Calculated properties

* bond scission of adsorbed MoO2Cl that gives MoOCl* and O* on molybdenum (111): rev-vdW-DF2 length of the breaking Mo-O bond in the transition state 3.33 Å, imaginary frequency of the transition state (magnitude, rigid slab) 23 cm⁻¹, net adsorbate charge at the transition state from Bader analysis -1.88 e, zero-point energy correction to the forward activation energy -0.02 eV